Relaxed structures from a DFT study of interstitial Li at the Ga core of the 30° Shockley partial in GaP (F-43m)

They can include metastable forms and reference structures, such as a clean host or a free molecule. Learned potentials proposed many of the starting structures, and made any amorphous part.

The defect in the dipole's cell (Ga288LiP288, charge +3), relaxed in r2SCAN:
577
Lattice="20.6184 -18.908 0.9328 19.5518 18.908 -0.8187 0 0 15.4207" pbc="T T T"
P 12.014 9.038 -0.34
Ga 27.62 9.832 -0.272
P 16.532 5.896 -0.172
Ga 25.431 6.685 -0.192
P 18.738 9.034 -0.158
P 25.409 9.037 -0.198
Ga 14.257 9.811 -0.225
Ga 20.965 9.815 -0.151
P 14.281 12.187 -0.205
P 21.069 2.743 -0.057
Ga 16.596 3.539 -0.106
Ga 23.277 3.537 -0.082
P 23.221 5.892 -0.137
Ga 18.761 6.674 -0.141
P 20.969 12.176 -0.121
Ga 16.534 12.927 -0.12
Ga 23.191 12.961 -0.147
P 23.212 15.32 -0.078
P 16.632 15.295 0.022
Ga 18.869 16.134 -0.015
P 12.472 -0.442 0.142
P 18.974 -0.397 0.074
Ga 14.627 0.396 0.057
Ga 21.187 0.388 0.063
Ga 25.832 -2.755 0.247
Ga 12.495 -2.806 0.277
P 28.167 -6.68 0.395
Ga 10.316 -6.054 0.448
P 30.424 -3.467 0.393
Ga 30.403 -5.868 0.489
P 10.347 -3.741 0.454
P 8.071 -6.737 0.571
Ga 5.866 -2.788 0.684
Ga 32.691 -2.776 0.785
P 5.905 -0.412 0.819
Ga 3.76 0.427 0.923
P 32.953 -0.404 1.105
P 39.633 -0.405 1.055
Ga 37.444 0.415 1.133
P 4.06 2.773 1.149
Ga 6.333 3.54 1.217
P 6.385 5.902 1.319
Ga 33.216 3.652 1.396
Ga 30.968 0.65 1.512
P 33.211 5.982 1.456
Ga 8.64 6.652 1.503
P 9.213 -0.601 1.613
P 10.986 2.695 1.626
P 30.99 2.928 1.591
Ga 28.756 6.733 1.62
P 28.747 9.074 1.637
Ga 10.892 9.839 1.564
Ga 13.214 3.526 1.736
P 13.161 5.888 1.662
P 26.556 5.916 1.732
Ga 15.398 6.672 1.74
P 15.384 9.037 1.716
Ga 24.296 9.817 1.737
P 17.723 2.747 1.846
Ga 26.587 3.566 1.775
P 19.882 5.89 1.795
Ga 22.101 6.675 1.787
P 22.077 9.032 1.773
Ga 17.623 9.804 1.772
P 17.643 12.168 1.807
P 24.294 12.172 1.763
Ga 19.874 12.962 1.818
P 24.4 2.749 1.852
Ga 19.943 3.532 1.856
P 19.931 15.326 1.903
Ga 22.158 16.131 1.881
P 15.652 -0.399 2.037
P 22.34 -0.402 1.993
P 28.988 -0.386 1.981
Ga 11.306 0.372 1.995
Ga 17.862 0.393 1.998
Ga 24.547 0.396 1.968
P 18.015 -16.132 2.106
Ga 20.25 -15.333 2.08
P 20.24 -3.54 2.114
Ga 15.78 -2.756 2.135
Ga 22.462 -2.759 2.121
P 20.3 -12.976 2.157
Ga 15.882 -12.159 2.208
Ga 22.536 -12.192 2.172
P 15.874 -9.812 2.237
P 22.554 -9.83 2.202
Ga 24.791 -9.054 2.249
Ga 18.097 -9.033 2.199
P 18.072 -6.678 2.187
P 24.785 -6.686 2.226
Ga 20.296 -5.898 2.175
P 13.575 -3.559 2.221
P 26.991 -3.533 2.214
Ga 13.615 -5.916 2.26
Ga 27.021 -5.907 2.298
Ga 9.192 -2.888 2.305
Ga 29.232 -2.753 2.271
P 29.278 -9.873 2.397
Ga 11.419 -9.064 2.366
P 11.406 -6.72 2.396
P 31.528 -6.68 2.451
Ga 6.957 -5.957 2.509
Ga 33.777 -5.933 2.647
P 6.975 -3.607 2.558
Ga 7.215 0.391 2.626
P 33.825 -3.555 2.72
Ga 36.083 -2.779 2.838
P 2.73 -0.408 2.855
Ga 0.539 0.411 2.91
P 36.26 -0.406 3.009
Ga 34.09 0.464 3.071
P 7.5 2.708 3.132
P 34.249 2.809 3.306
Ga 32.105 6.734 3.413
Ga 9.782 3.439 3.48
Ga 29.841 3.658 3.548
P 9.774 5.83 3.462
P 29.877 5.984 3.538
P 12.014 9.036 3.517
Ga 12.012 6.653 3.565
Ga 14.254 9.816 3.631
Ga 27.628 9.842 3.576
P 14.351 2.74 3.706
P 27.694 2.786 3.717
P 16.526 5.888 3.684
P 23.224 5.896 3.714
Ga 18.759 6.666 3.717
Ga 25.433 6.694 3.663
P 18.742 9.026 3.7
P 25.414 9.047 3.655
Ga 20.969 9.815 3.705
P 14.275 12.192 3.653
P 20.983 12.179 3.734
Ga 16.518 12.96 3.725
Ga 23.208 12.97 3.707
P 21.071 2.745 3.794
Ga 16.586 3.528 3.753
Ga 23.277 3.54 3.771
P 16.576 15.33 3.811
P 23.264 15.334 3.776
Ga 18.82 16.133 3.831
P 19.006 -0.401 3.917
P 25.657 -0.406 3.928
Ga 14.476 0.39 3.935
Ga 21.208 0.39 3.902
Ga 27.829 0.448 3.881
P 21.335 -16.134 4.002
Ga 23.579 -15.338 4.017
Ga 19.116 -2.758 4.031
P 12.233 -0.418 4.039
Ga 16.929 -15.32 4.052
P 16.967 -12.966 4.123
P 23.642 -12.979 4.103
Ga 19.196 -12.181 4.093
P 19.204 -9.823 4.124
Ga 21.434 -9.043 4.126
P 21.416 -6.683 4.111
Ga 16.956 -5.902 4.116
Ga 23.648 -5.908 4.139
P 16.904 -3.546 4.058
P 23.598 -3.545 4.071
Ga 12.442 -2.77 4.136
Ga 25.827 -2.766 4.109
Ga 25.887 -12.205 4.17
P 25.914 -9.838 4.191
Ga 14.762 -9.043 4.178
P 14.74 -6.693 4.172
P 12.546 -9.839 4.26
Ga 28.157 -9.064 4.299
P 28.164 -6.682 4.254
Ga 10.261 -5.895 4.311
Ga 30.403 -5.879 4.349
P 10.223 -3.507 4.324
P 30.421 -3.48 4.269
P 8.062 -6.716 4.423
Ga 5.943 -2.788 4.533
Ga 32.688 -2.771 4.646
P 6.185 -0.422 4.628
Ga 3.942 0.399 4.743
P 39.557 -0.405 4.911
P 32.932 -0.394 4.967
Ga 37.365 0.416 4.968
P 4.091 2.76 4.995
Ga 6.352 3.529 5.057
P 6.395 5.895 5.163
Ga 33.206 3.65 5.273
P 33.207 5.981 5.329
Ga 8.645 6.652 5.351
Ga 10.892 9.841 5.419
Ga 30.952 0.649 5.454
P 10.945 2.671 5.506
P 30.979 2.93 5.472
P 13.15 5.872 5.521
Ga 28.748 6.739 5.484
P 28.744 9.079 5.486
Ga 13.195 3.502 5.601
Ga 26.572 3.572 5.649
P 26.549 5.92 5.586
Ga 15.391 6.663 5.596
Ga 22.103 6.672 5.643
P 15.381 9.032 5.568
P 22.077 9.029 5.629
Ga 17.62 9.806 5.619
Ga 24.295 9.812 5.594
P 17.642 12.172 5.642
P 24.29 12.166 5.624
P 17.728 2.747 5.697
P 24.387 2.749 5.707
Ga 19.947 3.531 5.711
P 19.884 5.888 5.651
Ga 19.874 12.964 5.665
P 19.931 15.329 5.73
Ga 22.16 16.138 5.714
P 15.674 -0.405 5.833
P 22.309 -0.407 5.85
Ga 17.877 0.392 5.818
Ga 24.504 0.394 5.83
Ga 20.234 -15.332 5.936
P 28.964 -0.393 5.851
P 17.998 -16.132 5.965
P 20.294 -12.975 6.013
Ga 22.529 -12.188 6.028
P 18.068 -6.68 6.047
Ga 20.292 -5.901 6.033
P 13.578 -3.564 6.042
P 20.233 -3.544 5.973
Ga 15.782 -2.761 5.974
Ga 22.453 -2.763 5.977
Ga 11.179 0.363 6.044
Ga 15.878 -12.161 6.069
P 15.871 -9.814 6.1
P 22.55 -9.828 6.058
Ga 24.788 -9.054 6.107
Ga 18.095 -9.035 6.058
P 24.781 -6.688 6.083
Ga 13.619 -5.92 6.1
P 26.983 -3.537 6.076
Ga 29.222 -2.758 6.14
Ga 11.418 -9.069 6.187
P 11.408 -6.725 6.186
Ga 27.017 -5.91 6.157
P 29.279 -9.873 6.25
P 31.528 -6.68 6.311
Ga 6.952 -5.969 6.376
Ga 9.161 -2.885 6.374
Ga 33.773 -5.919 6.504
P 6.953 -3.623 6.453
P 33.813 -3.539 6.591
P 2.755 -0.399 6.639
Ga 36.076 -2.772 6.661
Ga 0.556 0.411 6.701
Ga 7.086 0.409 6.679
P 36.224 -0.401 6.875
Ga 34.033 0.454 6.993
P 7.464 2.736 7.009
P 9.158 -0.595 7.06
P 34.235 2.804 7.179
Ga 9.76 3.46 7.349
P 9.767 5.843 7.32
Ga 32.087 6.754 7.278
Ga 29.839 3.656 7.439
P 29.864 5.989 7.395
Ga 12.01 6.656 7.421
P 12.015 9.038 7.371
Ga 27.62 9.832 7.43
P 16.533 5.895 7.537
Ga 25.429 6.686 7.525
P 25.409 9.037 7.512
Ga 14.256 9.816 7.483
P 14.281 12.192 7.5
P 14.375 2.74 7.559
P 27.684 2.785 7.568
Ga 16.598 3.538 7.605
Ga 23.274 3.535 7.634
P 23.22 5.891 7.572
Ga 18.762 6.673 7.571
P 18.738 9.034 7.554
Ga 20.965 9.815 7.56
P 20.969 12.176 7.588
Ga 16.53 12.943 7.569
Ga 23.191 12.961 7.562
P 16.616 15.314 7.61
P 23.212 15.32 7.631
Ga 27.785 0.44 7.729
P 21.066 2.742 7.653
Ga 18.857 16.136 7.673
P 21.341 -16.136 7.843
P 18.97 -0.399 7.779
P 25.617 -0.405 7.767
Ga 14.63 0.396 7.767
Ga 21.182 0.386 7.765
Ga 16.913 -15.323 7.909
Ga 23.587 -15.341 7.858
P 23.645 -12.982 7.948
P 23.587 -3.55 7.925
P 16.887 -3.54 7.916
Ga 19.103 -2.755 7.887
P 12.474 -0.442 7.852
P 16.964 -12.969 7.982
Ga 19.192 -12.184 7.95
Ga 25.892 -12.215 8.018
P 19.203 -9.827 7.98
P 25.915 -9.845 8.044
Ga 14.751 -9.036 8.036
Ga 21.432 -9.046 7.983
P 14.726 -6.683 8.03
P 21.414 -6.688 7.967
Ga 16.946 -5.898 7.973
Ga 23.643 -5.911 7.995
Ga 12.497 -2.807 7.987
Ga 25.809 -2.761 7.964
P 12.527 -9.808 8.118
P 28.164 -6.683 8.11
P 30.424 -3.472 8.13
Ga 28.157 -9.066 8.153
Ga 10.317 -6.054 8.157
Ga 30.401 -5.868 8.204
P 10.349 -3.742 8.165
P 8.071 -6.737 8.276
Ga 5.866 -2.789 8.393
Ga 32.687 -2.707 8.516
P 5.906 -0.413 8.525
Ga 3.761 0.427 8.625
P 39.628 -0.403 8.746
Ga 37.438 0.42 8.761
P 32.83 -0.344 8.876
P 4.061 2.773 8.858
Ga 6.334 3.54 8.927
P 6.386 5.902 9.029
Ga 33.155 3.638 9.135
P 33.201 5.974 9.179
Ga 8.641 6.653 9.213
P 9.213 -0.601 9.323
P 10.987 2.695 9.336
P 30.947 2.907 9.327
Ga 28.743 6.756 9.335
P 28.741 9.092 9.344
Ga 10.894 9.842 9.274
Ga 13.215 3.526 9.446
P 13.162 5.888 9.372
P 26.552 5.915 9.445
Ga 15.4 6.672 9.449
P 15.385 9.038 9.422
Ga 24.297 9.818 9.449
Ga 26.59 3.56 9.517
P 19.883 5.889 9.507
Ga 22.103 6.674 9.5
P 22.078 9.032 9.484
Ga 17.621 9.815 9.478
P 17.637 12.184 9.506
P 24.294 12.173 9.473
Ga 19.872 12.966 9.524
P 28.869 -0.393 9.641
P 17.725 2.747 9.557
P 24.395 2.75 9.567
Ga 19.945 3.531 9.57
P 19.918 15.33 9.601
Ga 22.151 16.132 9.586
P 15.656 -0.399 9.748
P 22.311 -0.407 9.704
Ga 11.307 0.372 9.706
Ga 17.867 0.393 9.71
Ga 24.506 0.394 9.686
P 18.01 -16.133 9.811
Ga 20.244 -15.335 9.784
P 20.232 -3.544 9.824
Ga 15.782 -2.756 9.846
Ga 22.451 -2.763 9.833
P 20.298 -12.979 9.866
Ga 15.869 -12.165 9.923
Ga 22.533 -12.195 9.881
P 15.87 -9.816 9.95
P 22.55 -9.835 9.912
Ga 18.093 -9.036 9.91
P 18.068 -6.682 9.897
P 24.775 -6.695 9.937
Ga 20.291 -5.902 9.886
P 13.576 -3.557 9.932
P 26.961 -3.547 9.927
Ga 30.914 0.646 9.921
Ga 24.786 -9.059 9.96
Ga 13.615 -5.914 9.971
Ga 27.007 -5.913 10.009
Ga 9.192 -2.888 10.015
Ga 29.179 -2.721 9.959
P 29.28 -9.871 10.108
Ga 11.418 -9.06 10.079
P 11.406 -6.716 10.107
P 31.534 -6.676 10.162
Ga 6.958 -5.958 10.218
P 6.975 -3.608 10.268
Ga 7.212 0.39 10.336
Ga 33.783 -5.924 10.353
P 33.842 -3.54 10.429
Ga 36.143 -2.818 10.441
P 2.732 -0.407 10.556
Ga 0.543 0.414 10.601
P 36.326 -0.405 10.688
Ga 34.12 0.42 10.746
P 7.5 2.708 10.842
P 34.248 2.781 11.011
Ga 32.094 6.744 11.127
Ga 9.782 3.439 11.19
P 9.774 5.83 11.172
P 12.015 9.035 11.226
Ga 29.871 3.721 11.265
P 29.857 6.035 11.252
Ga 12.013 6.652 11.275
Ga 14.257 9.81 11.338
Ga 27.627 9.848 11.289
P 14.352 2.741 11.416
P 27.725 2.767 11.425
P 16.527 5.889 11.394
P 23.226 5.895 11.428
Ga 18.759 6.67 11.426
Ga 25.436 6.694 11.377
P 18.74 9.034 11.407
P 25.414 9.048 11.367
Ga 20.968 9.818 11.415
P 14.278 12.186 11.355
P 20.979 12.183 11.442
Ga 16.516 12.957 11.433
Ga 23.206 12.972 11.417
P 21.073 2.745 11.509
Ga 16.587 3.528 11.464
Ga 23.28 3.538 11.488
P 16.571 15.34 11.519
P 23.256 15.336 11.484
Ga 18.827 16.133 11.539
P 19.007 -0.401 11.634
P 25.604 -0.407 11.642
Ga 14.479 0.391 11.645
Ga 21.209 0.39 11.625
Ga 27.784 0.389 11.582
P 21.336 -16.133 11.706
Ga 23.581 -15.337 11.724
Ga 19.116 -2.757 11.744
P 12.234 -0.416 11.75
Ga 16.912 -15.328 11.754
P 16.967 -12.973 11.831
P 23.643 -12.979 11.811
Ga 19.194 -12.185 11.802
P 19.202 -9.827 11.834
Ga 21.431 -9.046 11.836
P 21.412 -6.687 11.822
Ga 16.957 -5.9 11.827
P 23.585 -3.552 11.782
P 16.904 -3.545 11.77
Ga 12.443 -2.768 11.847
Ga 25.806 -2.76 11.82
Ga 25.888 -12.204 11.879
P 25.915 -9.837 11.9
Ga 14.763 -9.038 11.889
P 14.741 -6.689 11.883
Ga 23.641 -5.912 11.85
P 12.548 -9.83 11.973
Ga 28.158 -9.061 12.008
P 28.166 -6.678 11.961
Ga 10.261 -5.892 12.022
P 10.223 -3.505 12.034
P 30.407 -3.465 11.96
P 8.061 -6.711 12.135
Ga 30.404 -5.867 12.052
Ga 5.938 -2.79 12.243
P 6.181 -0.422 12.338
Ga 32.659 -2.767 12.351
Ga 30.966 0.659 12.417
Ga 3.938 0.4 12.453
Li 35.171 -1.551 12.571
P 39.599 -0.408 12.619
P 33.031 -0.394 12.721
Ga 37.432 0.426 12.673
P 4.09 2.761 12.704
Ga 6.351 3.529 12.767
P 6.395 5.896 12.873
Ga 33.189 3.64 12.963
P 33.214 5.976 13.03
P 30.996 2.891 13.136
Ga 8.646 6.653 13.061
Ga 10.894 9.844 13.128
P 10.944 2.671 13.216
P 13.15 5.872 13.231
Ga 28.744 6.757 13.198
P 28.742 9.093 13.205
Ga 13.194 3.502 13.311
Ga 26.595 3.56 13.333
P 26.553 5.915 13.298
Ga 15.391 6.663 13.306
P 15.381 9.031 13.279
P 22.077 9.031 13.339
Ga 17.618 9.811 13.33
Ga 24.295 9.814 13.304
P 24.288 12.168 13.334
P 17.728 2.748 13.409
P 24.4 2.75 13.423
Ga 19.947 3.532 13.422
P 19.884 5.89 13.361
Ga 22.103 6.674 13.353
P 17.638 12.18 13.356
Ga 19.873 12.965 13.377
P 19.924 15.33 13.448
Ga 22.157 16.138 13.427
P 15.674 -0.404 13.546
P 29.075 -0.34 13.484
Ga 17.877 0.393 13.534
Ga 20.242 -15.33 13.643
P 22.317 -0.404 13.578
Ga 24.515 0.395 13.558
P 18.005 -16.127 13.667
P 20.297 -12.974 13.722
Ga 22.532 -12.186 13.738
Ga 20.293 -5.9 13.744
P 20.235 -3.542 13.687
Ga 15.783 -2.76 13.685
Ga 22.455 -2.761 13.692
Ga 15.879 -12.161 13.774
P 15.874 -9.813 13.809
P 22.553 -9.826 13.767
Ga 18.097 -9.034 13.768
Ga 24.79 -9.05 13.816
P 18.07 -6.679 13.758
P 24.786 -6.684 13.792
Ga 13.619 -5.917 13.81
P 13.578 -3.562 13.754
P 26.991 -3.525 13.775
Ga 29.216 -2.687 13.816
Ga 11.178 0.363 13.754
Ga 11.418 -9.062 13.898
P 11.409 -6.72 13.897
Ga 27.021 -5.897 13.862
P 29.281 -9.871 13.959
P 31.532 -6.674 14.016
Ga 6.951 -5.968 14.089
Ga 9.159 -2.885 14.084
Ga 33.786 -5.938 14.208
P 6.951 -3.623 14.163
P 33.849 -3.553 14.287
P 2.758 -0.399 14.356
Ga 0.562 0.414 14.428
Ga 7.082 0.408 14.391
Ga 36.165 -2.855 14.5
P 36.314 -0.427 14.607
Ga 34.127 0.453 14.662
P 7.462 2.736 14.719
P 9.156 -0.595 14.77
P 34.261 2.8 14.863
P 9.766 5.843 15.03
Ga 32.096 6.757 14.971
Ga 9.758 3.459 15.059
Ga 29.872 3.645 15.063
P 29.878 5.982 15.096
Ga 12.009 6.656 15.13
P 14.373 2.741 15.269
P 27.714 2.789 15.273
Ga 27.885 0.444 15.373
P 25.694 -0.396 15.482
P 21.342 -16.133 15.556
Ga 16.93 -15.32 15.618
Ga 23.588 -15.34 15.57
P 16.889 -3.539 15.627
P 23.604 -3.541 15.636
Ga 19.105 -2.754 15.6
P 16.972 -12.967 15.688
P 23.646 -12.981 15.659
Ga 19.199 -12.181 15.66
Ga 25.893 -12.213 15.728
P 19.208 -9.824 15.69
Ga 14.754 -9.034 15.743
Ga 21.437 -9.042 15.693
P 14.727 -6.681 15.74
P 21.421 -6.682 15.677
Ga 16.947 -5.896 15.683
Ga 23.652 -5.904 15.704
P 12.53 -9.806 15.825
P 25.917 -9.842 15.753
Ga 28.159 -9.064 15.862
